| formula | space group | system | theory | remark | result |
|---|---|---|---|---|---|
| *CH<sub>3</sub>C(CH<sub>3</sub>)N → *CH<sub>3</sub>C(CH<sub>2</sub>)N + *H over Co(0001) | - | - | rev-vdW-DF2 | not checked against measurements | surface reaction energy ΔE, each adsorbate in its own cell -0.07 eV |
| Mo | Im-3m | mode I cleavage on (100), interlayer spacing 1.58 Å at the cleavage plane | r2SCAN | not checked against measurements; r2SCAN probably overstates the clean faces' magnetism | relaxed W<sub>sep</sub> (1×1 cell, total for the two surfaces) 7.01 J/m2; unrelaxed cleavage energy (total for both faces) 7.61 J/m2; maximum traction under rigid separation 43.5 GPa; crack opening at the maximum of the traction–separation curve 0.68 Å; unrelaxed work of separation per bond broken 0.79 eV |